Calculated properties

Crystal, Symmetry, System, Functional, Remark, Average electron effective mass [mₑ]
BaAl2HfO6, R32, pressurized to 12 GPa, DFT (PBEsol), -, 0.56
TaSbO5, Cmmm, -, revPBE, -, 0.25
MgBa2TeO6, Fm-3m, on the lattice of MgPb2TeO6, DFT (PBEsol), -, 0.37
YGaAl2O6, R32, "75% unlike-species pairs, R3 ordering", DFT (PBE), -, 0.38
YInN2, R-3m, -, DFT (PBE), -, 0.17
Hf3ZrO8, P-4m2, (100) in-plane biaxial strain of -0.8%, BLYP, -, 0.95
AlF3, Pm-3m, -, PW91, -, 0.56
SnHfSi2O8, Pm, -, TPSS, -, 0.48
KSrCO3F, P-6m2, same cell size and shape as KCaCO3F, DFT (PBE), -, 0.61
PAsO4, Pnma, "-3% biaxial strain in the (100) plane, other dimensions held", r²SCAN+D3(BJ), doubtful, 1.20
SnGe2Si3N8, C2, (001) in-plane biaxial strain of -1%, DFT (PBEsol), -, 0.32
Zn3SSe2, P3m1, "uniaxial [1-100] strain of +1%, laterally clamped", PBE+D3(BJ), -, 0.12